{"formula": "Cd1 Fe2 Ti8 Zn1", "sg": "I4/mmm", "case": "+1.5% uniaxial strain parallel to [001]", "xc": "DFT (PBEsol)", "V/N [Å³ per atom]": 15.3}
{"formula": "Mn1 Pd1", "sg": "Cmmm", "xc": "DFT (PBEsol)", "remark": "not the ground state", "mean density of states in a window of roughly ±0.2 eV centred on E_F [states/eV per atom]": 0.475, "spin polarisation near the Fermi level [%]": -27.34, "largest single-site spin moment (m_max) [μB]": 3.855, "expt.": "Mn1 Pd1 (CuAuI type, P4/mmm): ordered moment = 4.4 μB (for Mn, 298 K, neutron diffraction)"}
{"formula": "Ag2 Au2 In1", "sg": "C2/m", "xc": "DFT (PBEsol)", "mean density of states in a window of roughly ±0.2 eV centred on E_F [states/eV per atom]": 0.280, "G_H [GPa]": 29.07, "E_Hill [GPa]": 81.01, "unscreened plasma energy averaged over polarisation directions [eV]": 8.051, "⟨ρλ⟩ (orientational average) [10⁻¹⁶ Ω m²]": 9.595, "Poisson's ratio (Hill)": 0.393}
{"formula": "B4 Cr1", "sg": "Immm", "case": "(001) biaxial strain, ε_∥ = +1.6%, ε_⊥ = 0", "xc": "DFT (r2SCAN)", "mean distance to the closest neighbouring atom [Å]": 1.803, "shortest B–neighbor distance in the first coordination shell [Å]": 1.732, "first-shell B bond distance (max.) [Å]": 1.890}
{"formula": "Al2 As3 B3 Sb2", "sg": "Imm2", "case": "at 16 GPa", "xc": "DFT (PBEsol)", "remark": "without LO-TO splitting", "highest phonon wavenumber at q = 0 (without LO–TO splitting) [cm^-1]": 688}
{"formula": "As2 Ga1 In3 N2", "sg": "Cmm2", "xc": "DFT (PBEsol)", "mean density of states in a window of roughly ±0.2 eV centred on E_F [states/eV per atom]": 0.182, "G_H [GPa]": 30.65, "E_Hill [GPa]": 82.35, "Poisson's ratio (Hill)": 0.343, "empirically predicted hardness H_V [GPa]": 4.628, "polycrystalline P-wave velocity [km s⁻¹]": 4.551}
{"formula": "HfAg2Au", "sg": "I4/mmm", "case": "on the lattice of TiAg2Au", "xc": "MACE-MPA-0 (machine-learned potential)", "remark": "without LO-TO splitting", "highest phonon wavenumber at q = 0 (without LO–TO splitting) [cm^-1]": 174}
{"formula": "Ag1 F6 K1", "sg": "R3̄m", "case": "at 1.5 GPa", "xc": "DFT (r2SCAN)", "remark": "doubtful: two programs disagree under PBEsol", "softest optical mode frequency at q = 0 (negative if unstable) [cm^-1]": -61.72}
{"formula": "A-type Y2O3", "sg": "P-3m1", "case": "+2.4% biaxial strain in the (0001) plane", "xc": "hybrid DFT (HSE06)", "theoretical energy band gap [eV]": 5.57, "expt.": "unstrained Y2O3 (Ia-3): band gap = 5.6 eV (approximate)"}
{"formula": "Bi2 Se2 Sn1 Te2", "sg": "R3m", "xc": "rVV10", "a-axis lattice constant [Å]": 4.383, "lattice parameter c [Å]": 41.16, "crystal density [g cm⁻³]": 6.909, "mean distance to the closest neighbouring atom [Å]": 3.010, "shortest Bi–neighbor distance in the first coordination shell [Å]": 2.930, "first-shell Bi bond distance (max.) [Å]": 3.259}
{"formula": "Ga2 N4 Sn1 Zn1", "sg": "I4̄", "xc": "DFT (PBEsol)", "remark": "doubtful", "average high-frequency dielectric constant": 7.306, "average lattice thermal conductivity at 300 K [W/m-K]": 61.26, "lattice thermal conductivity perpendicular to the c axis at 300 K [W/m-K]": 61.04, "c-axis lattice thermal conductivity at 300 K [W/m-K]": 61.69, "mean κ_lat of the monoisotopic crystal at T = 300 K [W/m-K]": 68.98, "polarization-averaged long-wavelength refractive index": 2.703}
{"formula": "Au4 In2 La1", "sg": "I4/mmm", "xc": "PET-MAD-S 1.6 (machine-learned potential)", "remark": "without LO-TO splitting", "highest phonon wavenumber at q = 0 (without LO–TO splitting) [cm^-1]": 201}
{"formula": "Bi1 K1 Li2", "sg": "R3̄m", "xc": "hybrid DFT (HSE06)", "V/N [Å³ per atom]": 29.4}
{"formula": "Ba2AlTaO6", "sg": "Fm-3m", "xc": "PET-OMAD-S+D3(BJ) (machine-learned potential)", "softest optical mode frequency at q = 0 (negative if unstable) [cm^-1]": 137.2, "average lattice thermal conductivity at 300 K [W/m-K]": 9.495, "mean κ_lat of the monoisotopic crystal at T = 300 K [W/m-K]": 9.542}
{"formula": "Rh7 Ti1", "sg": "Fm3̄m", "case": "(001) in-plane biaxial strain of +3%", "xc": "optB88-vdW", "V/N [Å³ per atom]": 14.7}
{"formula": "Al3 C1", "sg": "R3̄m", "xc": "BEEF-vdW", "mean density of states in a window of roughly ±0.2 eV centred on E_F [states/eV per atom]": 0.241, "mean carrier speed at the Fermi energy [10⁵ m/s]": 8.760}
{"formula": "OsPdSb", "sg": "F-43m", "xc": "DFT (r2SCAN)", "mean density of states in a window of roughly ±0.2 eV centred on E_F [states/eV per atom]": 0.501, "mean carrier speed at the Fermi energy [10⁵ m/s]": 6.684}
{"formula": "hexagonal CdS", "case": "-0.75% uniaxial strain parallel to [11̄00]", "xc": "DFT (r2SCAN)", "softest optical mode frequency at q = 0 (negative if unstable) [cm^-1]": 41.79}
{"formula": "H4GeNCl3", "sg": "R3", "case": "at 2 GPa", "xc": "vdW-DF2", "remark": "without LO-TO splitting", "highest phonon wavenumber at q = 0 (without LO–TO splitting) [cm^-1]": 3280}
{"formula": "Al4 As2 In1 P3", "sg": "Imm2", "xc": "TASK", "theoretical energy band gap [eV]": 2.47}
{"formula": "Be1 S4 Te1 Zn4", "sg": "R3m", "case": "-3.6% [112̄0] uniaxial strain, lateral dimensions fixed", "xc": "DFT (PBEsol)", "ΔE vs. the undeformed cell [meV per atom]": 10.01, "uniaxial tensile stress (negative in compression) [GPa]": -4.633}
{"formula": "Ag1 Cu3 Lu1 Mg1", "sg": "R3m", "case": "at the lattice parameters of MgScCu₃Ag", "xc": "WC", "mean density of states in a window of roughly ±0.2 eV centred on E_F [states/eV per atom]": 0.492}
{"formula": "C4 Mo1 Si2 Ta1", "sg": "P3m1", "case": "at 4 GPa", "xc": "PBEsol+DMFT", "largest long-lived d-shell local moment in the paramagnetic state [μB]": 0.195, "maximum equal-time d-shell moment [μB]": 1.756, "quasiparticle mass renormalization": 1.078}
{"formula": "S2 Se2 Sn1 V1", "sg": "P3̄m1", "case": "(0001) in-plane biaxial strain of +1%", "xc": "r2SCAN+D3(BJ)", "V/N [Å³ per atom]": 22.1}